Calculated properties

GGA-PBEsol gives the (110) surface of AlSb (F-43m) (4.4 Å film) an IP of 5.2 eV. In the lab, the (110) surface of AlSb (F-43m) shows an ionisation energy of 5.22 eV (single crystal, (110) face, 2e+17 carriers per cm³, 300 K, p-type, photoemission threshold).

r²SCAN predicts that the (100) facet of GeO2 (P43212) (10.0 Å film) has an IP of 8.7 eV.

PBE+D3(BJ) predicts that a nanosheet of W3S5Te (Cm) (1 layer) (remark: doubtful) has an IP of 5.0 eV.

LAK gives the (10-10) facet of wurtzite AlP (6.7 Å film) an IP of 6.1 eV.